CaPt2O4 (P42/mmc) / r2SCAN / D_calc 8.89 g/cm³ / E_hull (compound itself excluded from the hull) 119 meV atom⁻¹ / cohesive energy per atom 4.87 eV per atom / DOS at EF 0.64 per eV per atom
Ba4SnP4 (P-43n) / r²SCAN+rVV10 / D_calc 4.46 g/cm³ / E_hull (compound itself excluded from the hull) 6 meV atom⁻¹ / cohesive energy per atom 4.09 eV per atom
rock-salt TiN (Fm-3m) / r2SCAN / D_calc 5.42 g/cm³ / E_hull (compound itself excluded from the hull) -67 meV atom⁻¹ / cohesive energy per atom 6.68 eV per atom / DOS at EF 0.41 per eV per atom [measured: density 5.43 g/cm³ (theoretical (fully dense) value), cohesive energy 6.62 eV per atom (NaCl type)]
ZnIn7Ga2ON9 (Cm) / r2SCAN / D_calc 6.68 g/cm³ / E_hull (compound itself excluded from the hull) 41 meV atom⁻¹ / cohesive energy per atom 3.82 eV per atom
Zn11SiSb10 (P1) / r2SCAN / D_calc 6.24 g/cm³ / cohesive energy per atom 2.13 eV per atom
Mo2O5F2 (Fmm2) / r2SCAN / D_calc 4.17 g/cm³ / E_hull (compound itself excluded from the hull) 7 meV atom⁻¹ / cohesive energy per atom 5.28 eV per atom
rock-salt beryllium oxide / r²SCAN+U / D_calc 3.50 g/cm³ [measured: BeO (P63mc): density 3.025 g/cm³ (given as specific gravity)]
LiNbWO6 (R3) / r2SCAN / D_calc 6.02 g/cm³ / E_hull (compound itself excluded from the hull) 12 meV atom⁻¹ / cohesive energy per atom 6.24 eV per atom
AuAlTe2 (I-42d) / r²SCAN+rVV10 / D_calc 6.73 g/cm³ / E_hull (compound itself excluded from the hull) 47 meV atom⁻¹ / cohesive energy per atom 3.44 eV per atom
Sr2AlIrO6 (Fm-3m) / r2SCAN / D_calc 7.11 g/cm³ / E_hull (compound itself excluded from the hull) -12 meV atom⁻¹ / cohesive energy per atom 5.61 eV per atom / DOS at EF 0.28 per eV per atom
Mg3Al4C4S (P63/mmc) / r2SCAN / D_calc 2.91 g/cm³ / E_hull (compound itself excluded from the hull) 60 meV atom⁻¹ / cohesive energy per atom 4.79 eV per atom
SmY2Ta3O12 (C2/c) / r2SCAN / D_calc 7.87 g/cm³ / E_hull (compound itself excluded from the hull) 6 meV atom⁻¹